Calculated properties

Crystal	Case	Method	Remark	Result
Rh substituting for one Zr atom at a depth of 4.6 Å in Si-terminated ZrSi2(021)	lattice parameters c < a < b	r2SCAN+rVV10 on rescaled rev-vdW-DF2 geometries	the same calculation in rev-vdW-DF2 missed its lab check on pure metals	substitution energy (Rh taken from solid Rh, Zr returned to solid Zr) 2.63 eV
In atom occupying an Ru site in amorphous Ru72B28	arithmetic mean over sites	DFT (r2SCAN)	not checked against measurements; a learned potential made the glass	substitution energy (against bulk In and bulk Ru) 0.63 eV
Ir in place of one Ni atom 1.6 Å below the Ni/Si-terminated NiSi(010) surface	axes b < a < c	r2SCAN+rVV10 on rescaled rev-vdW-DF2 geometries	the same calculation in rev-vdW-DF2 missed its lab check on pure metals	substitution energy (Ir taken from solid Ir, Ni returned to ferromagnetic solid Ni) -0.45 eV; segregation energy (from the like site 5.0 Å deep, negative if this site is favored) -0.02 eV
Mo_Ti defect 0.8 Å beneath the Si/Ti-terminated (210) surface of TiSi	lattice parameters b < c < a	RPBE on rescaled rev-vdW-DF2 geometries	the same calculation in rev-vdW-DF2 missed its lab check on pure metals	substitution energy (Mo taken from solid Mo, Ti returned to solid Ti) 0.68 eV; segregation energy (from the like site 5.1 Å deep, negative if this site is favored) -0.19 eV
Co/Si-terminated CoSi2(110) with one Co atom 1.9 Å below the surface replaced by S	-	r2SCAN+rVV10 on rescaled rev-vdW-DF2 geometries	the same calculation in rev-vdW-DF2 missed its lab check on pure metals; metastable, as the impurity lies over 1 eV lower away from the site	substitution energy (S taken from gaseous H2S minus H2, Co returned to ferromagnetic solid Co) 1.90 eV; segregation energy (from the like site 3.8 Å deep, negative if this site is favored) -0.08 eV
P atom occupying an Zr site in amorphous ZrB2	arithmetic mean over sites	RPBE on r2SCAN geometries	not checked against measurements; a learned potential made the glass	substitution energy (against bulk P and bulk Zr) 2.92 eV
single Pd-for-Si substitution 4.6 Å deep in the Si/Ti-terminated C54-TiSi2(131) slab	indices refer to a cell with a < b < c	BEEF-vdW on rescaled rev-vdW-DF2 geometries	the same calculation in rev-vdW-DF2 missed its lab check on pure metals	substitution energy (Pd taken from solid Pd, Si returned to solid Si) 1.28 eV
V atom occupying an Ni site in amorphous Ni55W45	arithmetic mean over sites	DFT (r2SCAN)	not checked against measurements; a learned potential made the glass	substitution energy (against bulk V and bulk Ni) -0.07 eV
Ti atom occupying an Zr site in amorphous Cu50Zr50	arithmetic mean over sites	PBEsol on r2SCAN geometries	not checked against measurements; a learned potential made the glass; only 1 site gave a value	substitution energy (against bulk Ti and bulk Zr) 0.24 eV
Hf in place of one Ni atom in the top plane of the ferromagnetic Ni(100) surface	-	BEEF-vdW on rescaled rev-vdW-DF2 geometries	the same calculation in rev-vdW-DF2 missed its lab check on pure metals	substitution energy (Hf taken from solid Hf, Ni returned to ferromagnetic solid Ni) -1.59 eV; segregation energy (from the like site 5.2 Å deep, negative if this site is favored) -0.39 eV
P on Mo's site in amorphous Mo2C	mean over sites	DFT (r2SCAN)	not checked against measurements; a learned potential made the glass	substitution energy (against bulk P and bulk Mo) -0.39 eV
Al-terminated NiAl(100) slab with Ta substituted at one Al site 5.7 Å below the surface	-	r2SCAN+rVV10 on rescaled rev-vdW-DF2 geometries	the same calculation in rev-vdW-DF2 missed its lab check on pure metals; the clean slab may be magnetic	substitution energy (Ta taken from solid Ta, Al returned to solid Al) 1.65 eV